Computed values

Cd₂Ce₃As₆ [P1̄] / r²SCAN / average Ce Bader charge: 1.60 e / average Cd Bader charge: 0.41 e / average As Bader charge: -0.94 e
In₂ZnMg₈ [Immm] / r²SCAN / average Mg Bader charge: 1.31 e / average Zn Bader charge: -3.57 e / average In Bader charge: -3.45 e
Ir₃MgLa₂As₄ [P4̄m2] / r²SCAN / average La Bader charge: 1.59 e / average Mg Bader charge: 1.61 e / average Ir Bader charge: -0.93 e / average As Bader charge: -0.50 e
CrLi₆O₅Br [I4̄m2] / r2SCAN+U / average Li Bader charge: 0.90 e / average Cr Bader charge: 2.07 e / average Br Bader charge: -0.87 e / average O Bader charge: -1.31 e
Zr₂Se₃ [Cc] / r²SCAN / average Zr Bader charge: 1.80 e / average Se Bader charge: -1.20 e
RaYb2F8 [C2/m] / r²SCAN / average Ra Bader charge: 1.79 e / average Yb Bader charge: 2.35 e / average F Bader charge: -0.81 e
AlFe₆Ta₅ [Immm] / r²SCAN / average Ta Bader charge: 0.85 e / average Fe Bader charge: -0.93 e / average Al Bader charge: 1.32 e
AuNaRbAs [P2₁/m] / r2SCAN+rVV10 / average Rb Bader charge: 0.73 e / average Na Bader charge: 0.82 e / average Au Bader charge: -0.51 e / average As Bader charge: -1.03 e
Ho(CH₃ON)₂(HCO₂)₃ [C2] / r²SCAN / average N Bader charge: -1.33 e / average H Bader charge: 0.26 e / average Ho Bader charge: 2.34 e / average C Bader charge: 1.66 e / average O Bader charge: -1.29 e
RuFeYSi₂ [I4̄m2] / r²SCAN / average Y Bader charge: 1.73 e / average Fe Bader charge: 0.08 e / average Ru Bader charge: -1.14 e / average Si Bader charge: -0.34 e
Ga₂PdIrLa [P4/nmm] / r²SCAN / average La Bader charge: 1.64 e / average Ir Bader charge: -1.52 e / average Pd Bader charge: -0.76 e / average Ga Bader charge: 0.32 e
LaPdAuSn [P63mc] / r²SCAN / average La Bader charge: 1.64 e / average Pd Bader charge: -0.75 e / average Au Bader charge: -1.00 e / average Sn Bader charge: 0.11 e
GaInCu₂Se₄ [I4̄2m] / r²SCAN / average Cu Bader charge: 0.41 e / average In Bader charge: 1.12 e / average Ga Bader charge: 1.05 e / average Se Bader charge: -0.75 e
FeY₃Sr [Pm3̄m] / r²SCAN / average Sr Bader charge: 1.02 e / average Y Bader charge: 0.77 e / average Fe Bader charge: -3.33 e
Ti3Pd4Si4 [Immm] / r²SCAN / average Ti Bader charge: 1.43 e / average Pd Bader charge: -1.02 e / average Si Bader charge: -0.05 e
Ca2CoAuN [P4/mmm] / r²SCAN / average Ca Bader charge: 1.39 e / average Co Bader charge: 0.15 e / average Au Bader charge: -1.36 e / average N Bader charge: -1.58 e
NiSc₆Ge₂ [P6̄2m] / r²SCAN / average Sc Bader charge: 1.31 e / average Ni Bader charge: -3.09 e / average Ge Bader charge: -2.38 e
Bi₃La₆As₂Te [C2/m] / r2SCAN+rVV10 / average La Bader charge: 1.58 e / average Bi Bader charge: -1.55 e / average As Bader charge: -1.76 e / average Te Bader charge: -1.35 e
CdAg₂I₂Br₂ [Pmn2₁] / r2SCAN+rVV10 / average Ag Bader charge: 0.40 e / average Cd Bader charge: 0.92 e / average I Bader charge: -0.35 e / average Br Bader charge: -0.51 e
Al₂C₃N₆ [R3̄c] / r²SCAN / average Al Bader charge: 2.56 e / average C Bader charge: 1.85 e / average N Bader charge: -1.78 e
Cu₆GeWSe₈ [P6₃mc] / r²SCAN / average Cu Bader charge: 0.42 e / average Ge Bader charge: 0.98 e / average W Bader charge: 1.26 e / average Se Bader charge: -0.59 e
SnRuCoTi [F4̄3m] / r²SCAN / average Ti Bader charge: 1.40 e / average Co Bader charge: -0.35 e / average Ru Bader charge: -1.25 e / average Sn Bader charge: 0.20 e
CaLaMg2 [P4/mmm] / r²SCAN / average Ca Bader charge: 1.21 e / average La Bader charge: 0.57 e / average Mg Bader charge: -0.89 e
BiAu₂Sr₂Sb [P6̄m2] / r2SCAN+rVV10 / average Sr Bader charge: 1.46 e / average Au Bader charge: -0.89 e / average Bi Bader charge: -0.53 e / average Sb Bader charge: -0.61 e